Computed values

r2SCAN+U, with HSE06's ε∞ predicts that AlNi3Li2O6 in C2, No. 5 has a wavenumber of the highest vibrational mode at the Brillouin zone center with TO–LO splitting of 698 cm^-1.